Calculations on rock salt lead(II) selenide [#225] (-1.2% strain applied along the [111] axis) with DFT (r2SCAN) yield an energy difference ΔE with respect to the unstrained lattice of 0.645 meV/atom and a uniaxial tensile stress (negative in compression) of -0.577 GPa.